DFT results

tetragonal CuGaSiSe<sub>4</sub> (I-4, No. 82) was studied in r2SCAN+rVV10, where its enthalpy of formation equals -0.54 eV atom⁻¹.